Simulation summary

| Crystal | Symmetry | Case | Method | Calculated band gap Eg [eV] |
|---|---|---|---|---|
| MgC₂(100) slab | P4₂/mnm, no. 136 | 11.8 Å slab | HISS | 3.93 |